DFT results

According to r2SCAN+U, NiTa2O6 (P321) has an electron mass (in the ab plane) of 4.7 m_e and an electron mass (along c) of 1.4 m_e.